Calculated properties

HSE06 gives an N vacancy near the interface of Si3N4 on the polar faces of GaN (a-Si3N4/GaN(0001) Ga-face, interface 1, 3.4 Å into the a-Si3N4, site bonded to 3 Si) (remark: one site in one model; this method missed its lab check) an effective correlation energy U (charge 0) of 0.39 eV. ωB97M-V/SMD//B3LYP-D4 gives the first intermediate in the aqueous cleavage of the Si-O bond of Si(OH)2F-OSiH3 (a cluster model of SiO2) by H3PO4 with H3O⁺ (3 further explicit waters, etchant at 1 mol/L, its parts already together, associative path; at this point: adduct) a Si-O Wiberg bond order (bond to the leaving group) of 0.69, an intrinsic atomic orbital charge on the central Si of 1.93 e and an intrinsic atomic orbital charge on the leaving O of -1.02 e. HSE06 ΔSCF predicts that an O atom (bonded to 3 Al at 1.81 to 1.97 Å; 3.2 Å into the amorphous Al2O3 from the interface at the N face (000-1) of Al0.25Ga0.75N) in a stack of Al0.25Ga0.75N(0001)–Al2O3 interface structure (remark: atoms' shifts narrowly missed their lab check; one small model of the interface; the glass has partly ordered) has a core-level O 1s binding-energy shift (relative to the mean line inside the amorphous Al2O3) of -0.41 eV. scalar-relativistic LDA predicts that a free pair of neutral calcium and rhodium atoms (collision treated classically, repulsive wall only, lowest state found, as a function of relative translational energy) (remark: not checked against measurements) has a momentum-transfer cross section (at 100 eV) of 3.69 Å², a momentum-transfer cross section (at 300 eV) of 2.37 Å², a momentum-transfer cross section (at 1000 eV) of 1.32 Å² and a momentum-transfer cross section (at 3000 eV) of 0.662 Å². r2SCAN+rVV10 predicts that polar orthorhombic (Pca21) ZrO2 with Ge on 6.25% of the cation sites ((111) film at -1% biaxial strain, one quasi-random Zr30Ge2O64 cell, uniform polarization reversal with the polar and spacer layers swapping roles) (remark: this method missed its lab check; real films switch at far lower fields) has an intrinsic coercive field from the path's steepest slope (forward) of 5.7 MV/cm and an intrinsic coercive field from the path's steepest slope (backward) of 5.8 MV/cm. rev-vdW-DF2 gives the saddle point for O migration into the Ni/Si-terminated (111) surface of NiSi (axes b < a < c, the most weakly bound atom of an adsorbed layer of 5.2 O atoms/nm² (4 per cell), with the others left on the surface, between its most stable site on the surface and that up to 2.15 Å deep) (remark: the layer reconstructs the surface, and other reconstructions may be lower; the saddle leads to a state with a displaced host atom) a largest displacement of a host atom (in the cell, from all its O atoms together) of 2.46 Å and a strain energy of the host lattice (in the cell, from all its O atoms together) of 3.32 eV. PBEsol ΔSCF on r2SCAN+rVV10 geometries gives a Si atom (in C6H15O3Si; bonded to 3 O, and to O of the surface) of reacted Si(OEt)4 (split into C6H15O3Si (on O and Zn) and C2H5O (on Zn)) on clean a-InGaZnO4 slab (surface coverage 0.86 nm⁻²) (remark: not checked against measurements; one small patch, and a learned potential made the glass; other products may be lower) a core-level Si 2p3/2 binding-energy shift (relative to Si bonded to 4 O in gaseous Si(OEt)4) of 0.63 eV. RPBE gives Zn at the coincidence interface of Rh(111) with Ti-terminated TiN(111) (one solute atom per 1.00 nm², matched at 16:13 surface cells, rotated by 13.9°, TiN strained by -0.4% and -0.4%) (remark: the same calculation in r2SCAN missed its lab check; an idealized interface, with no sites tried inside the TiN; the conductor would break within itself first) a Rice-Wang change in the work of separation per solute atom (negative if embrittling) (solute on the Rh fracture surface) of -0.45 eV. optB88-vdW on rev-vdW-DF2 geometries gives an ordered monolayer of the thiol C12H23F3S (R-SH → RS* + ½ H2, R = 12,12,12-trifluorododecyl) on (0001) face of bare ruthenium (4.54 molecules per square nanometre, with 2 in the computational cell) (remark: not checked against measurements; noisy by about 0.05 eV) a work function of the uncoated surface of 5.32 eV. rev-vdW-DF2 predicts that cyclo[C(CH2)CHCHCHCH](ads) + O(ads) → cyclo[C(CH)CHCHCHCH](ads) + OH(ads) on Ir(111) has a C-H distance in the transition state (breaking bond) of 1.50 Å, a H-O distance in the transition state (forming bond) of 1.15 Å, a magnitude of the transition state's imaginary frequency (rigid slab) of 1092 cm-1, a net Bader charge on the adsorbate in the transition state of -0.77 e and a zero-point correction to the forward barrier of -0.17 eV. r2SCAN+rVV10 gives the reaction Si-OH + HF → Si-F + H2O of one molecule with one Si-OH bond in amorphous Si36O75H6 cell representing SiO2 with one OH per six silicon atoms (at a representative 1.61 Å Si–O bond, with the attacked Si coordinated by 4 O, and the leaving O by 1 H and 1 Si at 124° to that bond) (remark: barely checked against measurements; the glass is a bond-switching model; probably about 0.2 eV too low, to judge by coupled cluster on molecules; the highest of 2 saddles) a transition-state energy (relative to the free gas and the empty glass) of 0.53 eV and an activation barrier (from the molecule's lowest state beside the bond) of 1.21 eV. r2SCAN predicts that the Ta_Cu + B_i defect complex in Cu (space group Fm-3m, cubic) (108-site cell, d_pair = 2.44 Å, 3 host neighbors in common, CN(B–Cu) = 6) has a change in the relaxation volume on pairing of -0.4 Å³, a largest displacement of a host atom of 0.40 Å, a Bader charge of Ta of 1.28 e, a shortest Ta-Cu distance of 2.62 Å, a displacement of Ta off the lattice site of 0.21 Å and a Bader charge of B of -0.40 e.